First-principles data

Q: What does DFT (LDA) give for tetragonal Fe₂TlS₂ (space group No. 139)?
A: The calculated band-gap energy is 0.00 eV.

Task: estimate the DFT (r2SCAN) result for triclinic Cd₂Zn₄SeTe₅ (space group No. 1).
Answer: unit cell dimension a 4.365 Å, cell parameter along the b axis 7.614 Å and c-axis lattice parameter 11.55 Å

Q: What does AK13 give for an iron dopant on a zinc site (site 3 of 6) in triclinic Zn₈SSe₇ (space group No. 1) (1 in 24)?
A: The total spin magnetic moment of the cell is 4.003 μ_B and the maximum local spin moment is 3.490 μ_B.

Task: estimate the DFT-PBEsol result for a germanium dopant on an indium site (site 1 of 2) in monoclinic Y₃Sc₃In₂N₈ (space group No. 6) (1 in 4).
Answer: substitution energy 0.87 eV

Q: What does PBEsol+DMFT give for the (100) surface of Zr2VSi2 (space group P4/mbm) (6.6 Å film)?
A: The maximum long-time d-shell magnetic moment in the paramagnetic phase is 2.313 μ_B and the maximum equal-time d-shell moment is 2.811 μ_B.

Task: estimate the DFT (r2SCAN) result for a neutral vacant lanthanum site in rhombohedral LiLa₂FeO₆ (space group No. 148) (40-atom cell) (remark: not the ground state).
Answer: total spin magnetic moment of the cell 15 μ_B and maximum local spin moment 2.389 μ_B

Q: What does DFT-PBEsol give for a neutral vacant silver site (site 4 of 5) in monoclinic NiAg₅Cu₆Sn₄ (space group No. 6) (32-atom cell)?
A: The mean density of states in a window of roughly ±0.4 eV centred on E_F is 0.338 states/eV per atom.

Q: What does mTASK give for an iridium dopant on a magnesium site in tetragonal MgC₂ (space group No. 136) (1 in 16)?
A: The calculated largest gap near E_F is 2.074 eV and the calculated energy gap between occupied and unoccupied states is 2.074 eV.

Task: estimate the DFT (r2SCAN) result for tetragonal Rb₂PdI₆ (space group No. 87) (remark: doubtful).
Answer: m_h* (harmonic average over directions) 1.027 m₀

Q: What does DD-PBE0 give for an oxygen dopant on a carbon site (site 1 of 5) in trigonal SiC (space group No. 156) (1 in 35) (remark: doubtful)?
A: The calculated energy gap between occupied and unoccupied states is 0.840 eV.

Task: estimate the hybrid DFT (HSE06) result for the (110) face of tetragonal Hf₅Co₄Zn (space group No. 123) (8.9 Å film) (remark: doubtful: it includes the strain energy of another functional's geometry).
Answer: surface energy σ 2.24 J/m²

Task: estimate the MEAM (force field) result for the (100) surface of MnFe2Ni3 (space group C2/m) (14.9 Å film).
Answer: surface energy σ 2.08 J/m²

Task: estimate the hybrid DFT (HSE06) result for the (110) surface of BaVS3 (space group Cmc21) (5.7 Å film).
Answer: maximum local spin moment 1.095 μ_B

Q: What does hybrid DFT (HSE06) give for a neutral vacant gold site in tetragonal ZrAuGa₂ (space group No. 123) (32-atom cell, from the pure elements) (remark: doubtful: it includes the strain energy of another functional's geometry)?
A: The ΔE_f is 1.54 eV.

Q: What does hybrid DFT (HSE06) give for the (010) face of monoclinic Cu₂SiS₃ (space group No. 9) (16.6 Å film)?
A: The electron affinity (EA) is 4.45 eV.

Task: estimate the DFT (r2SCAN) result for a two-dimensional (2D) nanosheet of monoclinic MnNiS₄ (space group No. 12) (2 layers) (remark: doubtful).
Answer: spin polarisation of the electronic states near the Fermi level 5.03 %